Simulation summary

- amorphous InGaZnO4, In atom (with a share of the trapped electrons; neighbours O at 2.13, 2.21, 2.32 and 2.35 Å; nearest metal Zn at 2.89 Å; 3.44 Å from the defect) at an O vacancy holding one H (charge -1; as H on metal; the missing O was bonded to 1 In, 1 Ga and 2 Zn; nearest metals Ga at 1.7 Å, Zn at 2.0 Å, Zn at 2.4 Å, In at 3.1 Å and Ga at 3.2 Å): r²SCAN ΔSCF (remark: not checked against measurements; a learned potential made the glass; it may ionize in a larger cell; metals trap two of the electrons, and in HSE06 such forms are almost never as stable as charge +1; without the cell's charged background, about 0.2 eV higher per unit of positive charge) core-level In 3d binding-energy shift (relative to its element's mean in the defect-free film) -0.72 eV